First-principles data

[r²SCAN] a-InGaZnO4 (low density, 5.24 g/cc), Ga atom (bonded to 4 O; 3.45 Å from the defect) at interstitial H (charge -1; as H on metal; nearest metals In at 1.7 Å, Ga at 2.7 Å, Zn at 3.0 Å, Zn at 3.3 Å and Ga at 3.5 Å) (remark: such values missed their lab check; a learned potential made the glass; usually not the lowest form at this charge): gallium-71 quadrupolar coupling C_Q = 16.7 MHz, EFG asymmetry parameter η = 0.86